Computed values

cubic SrCa₃Se₄ in Pm3̄m by GGA-PBEsol -> aggregate shear-wave velocity VS 2.835 km s⁻¹, elastic-constant Debye temperature TD 313.7 K
tetragonal La₂SeO in P4/mmm by GGA-PBEsol -> aggregate shear-wave velocity VS 2.662 km s⁻¹, elastic-constant Debye temperature TD 311.9 K
trigonal Cu₃Al₃SeS₅ in P31m by SevenNet-0 (machine-learned potential) -> aggregate shear-wave velocity VS 2.510 km s⁻¹, elastic-constant Debye temperature TD 312.6 K
Ti3Rh2Pd in P4/mmm by GGA-PBEsol -> aggregate shear-wave velocity VS 2.382 km s⁻¹, elastic-constant Debye temperature TD 327.1 K